Simulation summary

| crystal | case | method | remark | lowest segregation energy E$_{seg}$,min with respect to the most stable solute site in bulk Cu (negative if bound) [eV] |
|---|---|---|---|---|
| fluorine at a Σ5 coincidence-site-lattice symmetric tilt boundary in fcc Cu, (210) plane and [001] tilt axis | 1.17 solute atoms per nm² | RPBE | the same calculation in r2SCAN missed its lab check | -0.97 |